formula  symmetry  case  method  shear stress based on instantaneous area at a shear strain γ of 21% [GPa]  shear stress based on instantaneous area at a shear strain γ of 24.5% [GPa]  shear stress based on instantaneous area at a shear strain γ of 28% [GPa]  shear stress based on instantaneous area at a shear strain γ of 31.5% [GPa]  shear stress based on instantaneous area at a shear strain γ of 35% [GPa]  shear stress based on instantaneous area at a shear strain γ of 38.5% [GPa]
cubic CdTe (cadmium telluride)  F4̄3m  in shear on (111) along [11-2], other stresses relaxed  PBEsol  1.45  1.56  1.64  1.69  1.75  1.79